1. a-HfO2/a-SiO2 between TiN(001) electrodes with 1.7 extra O atoms per nm², mean line of the regular Ti atoms inside the electrode in a stack: PBEsol on r2SCAN geometries (remark: one small model of the interface) site-to-site standard deviation of the initial-state Ti 2p binding energy shift 0.04 eV
2. metal-insulator-metal stack (amorphous HfO2, TiN(001) electrodes), mean line of the regular Ti atoms inside the electrode in a stack: PBEsol on r2SCAN geometries (remark: one small model of the interface; the stack has a lower, rebuilt form) site-to-site standard deviation of the initial-state Ti 2p binding energy shift 0.03 eV